First-principles data

crystal	case	functional	remark	result
SiMe3F adsorbed on α-cristobalite SiO2(101) with 2.4 OSiMe3 and 2.4 OH per nm²	molecularly adsorbed at 0.61 per nm²	rev-vdW-DF2//r2SCAN+rVV10	not checked against measurements; distant slab atoms move, so it may depend on the cell's size; one of several forms of this termination	electronic adsorption energy ΔE_ads, exothermic negative -0.38 eV
AlMe2Cl adsorbed on diamond(111), with one H on each top C atom	coverage 1.14 per nm², intact	RPA+rSE@PBEsol//r2SCAN+rVV10	not checked against measurements; counts from the monomer, though the vapour can be largely dimers	electronic adsorption energy ΔE_ads, exothermic negative -0.40 eV
PCl3 on clean Ir(111)	molecularly adsorbed at 0.98 per nm²	vdW-DF2	the same calculation in r2SCAN+rVV10 missed its lab check; at best metastable, as a reacted form is lower in r2SCAN+rVV10	electronic adsorption energy ΔE_ads, exothermic negative -1.27 eV
MeSO3H adsorbed on amorphous HfO2 with 6.7 OH per nm²	molecularly adsorbed at 0.84 per nm²	rev-vdW-DF2//r2SCAN+rVV10	not checked against measurements; one small patch, and a learned potential made the glass; at best metastable, as a reacted form is lower in r2SCAN+rVV10	electronic adsorption energy ΔE_ads, exothermic negative -1.06 eV
SiCl(CH3)3_ads on molybdenum (110)	-	r2SCAN+rVV10//rev-vdW-DF2	the same calculation in rev-vdW-DF2 missed its lab check	adsorbate binding energy (negative = attractive) -0.79 eV; formation energy relative to CH4(g), SiH4(g), HCl(g) and H2(g) -1.13 eV
ZrCp(NMe2)3 adsorbed on bare MgO(100)	coverage 0.71 per nm², intact	rev-vdW-DF2//r2SCAN+rVV10	not checked against measurements; a bond of the surface opens	electronic adsorption energy ΔE_ads, exothermic negative -0.83 eV
cyclo[CH2CH2CH2CH2CH2] adsorbed on Si-terminated C54-TiSi2(111)	-	optB88-vdW//rev-vdW-DF2	the same calculation in rev-vdW-DF2 missed its lab check	adsorbate binding energy (negative = attractive) -0.50 eV; E_form using CH4 gas and H2 gas as references 2.98 eV
B2H6/β-Si3N4(0001) with 6.0 F nm⁻² and 6.0 NH nm⁻²	molecularly adsorbed at 0.67 per nm²	rev-vdW-DF2//r2SCAN+rVV10	not checked against measurements	electronic adsorption energy ΔE_ads, exothermic negative -0.25 eV
Si3H8 on a ScSi(010) surface terminated by both Sc and Si atoms (indexed with c < a < b)	-	rev-vdW-DF2	this method missed its lab check; some starts fell apart, so it may be short-lived	adsorbate binding energy (negative = attractive) -2.28 eV; E_form using SiH4 gas and H2 gas as references -2.12 eV
Rh(C2H4)2(acac)/Rh(211) adsorption system	acac: acetylacetonate	optB88-vdW//rev-vdW-DF2	the same calculation in rev-vdW-DF2 missed its lab check	adsorbate binding energy (negative = attractive) -2.76 eV; formation energy relative to Rh(s), CH4(g), H2O(g) and H2(g) 7.07 eV
adsorbed H2S on the clean p(2×2)-reconstructed Si0.5Ge0.5(100) surface with buckled dimers	molecularly adsorbed at 0.82 per nm²	ωB97M-V//r2SCAN+rVV10	the same calculation in r2SCAN+rVV10 missed its lab check; one random arrangement of the alloy; at best metastable, as a reacted form is lower in r2SCAN+rVV10	electronic adsorption energy ΔE_ads, exothermic negative -0.95 eV
CHCCCH adsorbed on Si-terminated IrSi(011) (axes b < a < c)	-	optB88-vdW//rev-vdW-DF2	the same calculation in rev-vdW-DF2 missed its lab check	adsorbate binding energy (negative = attractive) -2.81 eV; E_form using CH4 gas and H2 gas as references 5.90 eV